At the r²SCAN level, a neutral Sn monovacancy (VSn) (next to 2 Cu and 6 Ni) in AgCuNiSn in R-3m (32 atoms per supercell) shows a mean outward NN displacement Δr around the defect of -0.316 angstrom and a maximum atomic displacement in the host lattice of 2.539 angstrom. According to r²SCAN, the (100) surface of AgSnBi in I4mm (5.0 Å film) (remark: doubtful) has an electronic density of states near the Fermi level (within about 0.2 eV) of 0.366 states/eV per atom. According to r²SCAN, Y replacing Ta (YTa) (site 2 of 2) in 4Hb-tantalum diselenide (sublattice concentration 1/12) (remark: doubtful: it includes the strain energy of another functional's geometry) has a ΔE_sub of -1.09 eV. At the HSE level, the (010) surface of HfCoSi in Pnma (3.8 Å film) shows an electronic density of states near the Fermi level (within about 0.2 eV) of 0.477 states/eV per atom. According to r²SCAN, LaPdPt3Al3 in P2/m has a crystallographic density Dx of 10.69 g cm⁻³, a mean nearest-neighbour distance of 2.614 angstrom, a cell parameter a of 7.402 angstrom, a b of 4.270 angstrom, a lattice constant c of 9.290 angstrom and a cell angle beta (conventional cell) of 105.4 °. According to DFT-LDA, the (110) surface plane of CsRbBr2F2 in I4mm (11.8 Å thick layer) has a calculated VBM–CBM gap of 2.40 eV. According to GGA-PBEsol, Pb replacing Sn (PbSn) (site 3 of 8) in Sn8Ge7Si in P1 (sublattice concentration 1/16) has an electronic density of states near the Fermi level (within about 0.4 eV) of 0.145 states/eV per atom. According to r²SCAN+D3(BJ), the (10-10) surface plane of V3Mo3Si2 in R32 (9.7 Å thick layer) has a WF of 4.15 eV.